crystal & space group & system & functional & remark & result \\
\hline
Ge$_{6}$S$_{3}$Se$_{2}$Te & Cm, monoclinic & aluminum substitutional on germanium (Al$_{Ge}$) (next to 4 S, 1 Se and 1 Te), 8.33% Al & HSE06 hybrid DFT & - & calculated largest energy gap near the Fermi level 0.492 eV; calculated HOMO-LUMO energy gap ΔE$_{HL}$ 0.000 eV \\
AuAg$_{2}$SiSe$_{4}$ & I-42m, tetragonal & (100) surface, 5.8 Å film & HSE06 hybrid DFT & - & density of states within about 0.2 eV of the Fermi energy 0.579 states/eV per atom \\
ordered In$_{0.5}$Al$_{0.5}$As$_{0.5}$Sb$_{0.5}$ & Pmn2$_{1}$, orthorhombic & (100) surface, 19.5 Å film & DFT-LDA & - & electron affinity 4.32 eV \\
V$_{2}$Mn$_{3}$CoSi$_{2}$ & R3m, rhombohedral & neutral antisite vanadium on the cobalt sublattice, 32-atom cell, from the pure elements & r2SCAN meta-GGA & - & formation enthalpy 0.68 eV \\
ordered Hf$_{0.25}$Zr$_{0.5}$Ti$_{0.25}$S$_{2}$ & P-3m1, trigonal & - & HSE06+D3(BJ) & - & calculated largest energy gap near the Fermi level 1.237 eV; calculated HOMO-LUMO energy gap ΔE$_{HL}$ 1.237 eV \\
Hf2Zr2PtAu3 & I4mm & - & PET-OMat-S (machine-learned potential) & - & Voigt–Reuss–Hill shear modulus 61.56 GPa; Hill Young's modulus E$_{H}$ 160.1 GPa; highest zone-center phonon frequency of the computed cell 189.1 cm-1; E$_{mix}$ (ref. HfZrAu$_{2}$ and HfZrPt$_{2}$, both P4mm) 11.61 meV per atom; Poisson's ratio (Hill) 0.300; polycrystalline P-wave velocity 3.915 km/s \\
rhombohedral BaBiO3 & R-3 & As substituting for O, 1 in 18 & HSE06 hybrid DFT & doubtful: the cells may differ in a second way, such as a distortion that only some of them made, so their differences needn't come from the stated change & substitution energy E$_{sub}$ 1.23 eV \\
YScRhPt & P4mm, tetragonal & (110) surface, 9.4 Å film & DFT (PBEsol) & - & calculated electronic band gap 0.00 eV \\
Nb$_{4}$Mo$_{3}$Cr & P4/mmm, tetragonal & (110) surface, 9.0 Å film & DFT (PBEsol) & - & γ$_{surf}$ 2.76 J/m² \\
TiCo$_{2}$NiSi$_{2}$ & P2$_{1}$/m, monoclinic & - & MACE-MPA-0 (machine-learned potential) & without LO-TO splitting & maximum zone-center phonon frequency (no LO-TO splitting) 402 cm-1 \\
Mg$_{5}$Ni$_{3}$O$_{8}$ & R-3m, rhombohedral & neutral vacancy on the magnesium sublattice (V$_{Mg}$) (site 1 of 3), 32-atom cell & vdW-DF-C09 & - & net spin magnetization integrated over the cell 10 μB; largest single-site spin moment (m$_{max}$) 1.499 μB \\
Ti$_{2}$GaC MAX phase & - & vanadium substitutional on titanium, 1 in 16 & r²SCAN+SOC & - & substitution energy E$_{sub}$ 0.46 eV \\